Task: estimate the DFT-r2SCAN result for MnPtH6 (space group R-3, #148).
Answer: hole mass (harmonic mean over directions) 0.421 m_e, highest zone-centre vibration of the computed cell 2153 cm⁻¹ and largest spin moment on one atom 3.999 μB

Q: What does DFT-PBEsol give for MgGeN2 (space group R3m, #160) (remark: doubtful: the gap is so narrow that the bands may be inverted)?
A: The hole mass (harmonic mean over directions) is 0.304 m_e.

Task: estimate the DFT-PBEsol result for Li6AsO5I (space group F-43m, #216) (remark: doubtful).
Answer: hole mass (harmonic mean over directions) 2.558 m_e

Task: estimate the DFT-PBEsol result for CsRb2I3 (space group P-3m1, #164).
Answer: hole mass (harmonic mean over directions) 1.083 m_e, shear modulus (Hill average) 4.97 GPa, Young's modulus (Hill average) 12.90 GPa, elastic constant C11 17.00 GPa and elastic constant C12 5.87 GPa